Computed values

When Cl in Cmce, #64 (+2.25% uniaxial strain along [100]) is calculated with r2SCAN+D3(BJ), the calculated smallest valence-to-conduction band gap at the same k-point is 2.619 eV.
We ran SOGGA11 on Mo2CrMn in Fm-3m and found that its bulk modulus is 234 GPa.
When Pt$_{2}$AgCu$_{4}$ in R3m, #160 is calculated with r²SCAN, the calculated band-gap energy is 0.00 eV.
When Ca3Ag2Ga in P4/mmm (-2% biaxial strain in the (100) plane) is calculated with PBEsol, the volume per atom is 23.4 Å³/atom.
When NbMoCr$_{3}$C$_{2}$ in Cm, #8 (+1% uniaxial strain along [001]) is calculated with HSE06, the volume per atom is 10.5 Å³/atom.
When TaTi$_{3}$V$_{6}$W$_{2}$ in R-3m, #166 (R-3m order with 38% unlike pairs) is calculated with r²SCAN, the volume per atom is 15.3 Å³/atom.
We ran r²SCAN on LaCoAs in I4$_{1}$md, #109 and found that its E$_{f}$ is -0.87 eV atom⁻¹.
When CaMnTeSO$_{8}$ in P3m1, #156 (on the lattice of CaMgTeSO8) is calculated with PBEsol, the maximum site-projected spin moment is 4.360 μB.
When VMo$_{2}$Se$_{4}$Te$_{2}$ in P3m1, #156 is calculated with r2SCAN+rVV10, the magnetic moment per atom is 0.11 μ_B/atom.
When CuGeO$_{3}$ in R3c, #161 is calculated with r²SCAN, the density of states within about 0.2 eV of the Fermi energy is 0.417 states/eV per atom, the spin polarization P close to the Fermi level is -100 % and the maximum site-projected spin moment is 0.645 μB.
We ran r2SCAN+rVV10 on Sc4MnPd2Zn in R-3m and found that its density of states within about 0.2 eV of the Fermi energy is 0.574 states/eV per atom.
We ran DD-r2SCANH on CsKMnCl4Br2 in I-4m2 and found that its calculated band-gap energy is 2.27 eV.